We ran PET-OMAD-S (machine-learned potential) on MoPt2-type VPt₂ (remark: without LO-TO splitting) and found that its highest zone-center phonon is 238 cm⁻¹.

We ran PBEsol on LaYO₂ (space group No. 166) (at 1.5 GPa) (remark: without LO-TO splitting) and found that its highest zone-center phonon is 575 cm⁻¹.

We ran GAM on Zr2Ag3 (space group I4/mmm) (remark: without LO-TO splitting) and found that its highest zone-center phonon is 169 cm⁻¹.

We ran r²SCAN on SrCa₂O₃ (space group No. 164) (at 6 GPa) (remark: without LO-TO splitting) and found that its highest zone-center phonon is 531 cm⁻¹.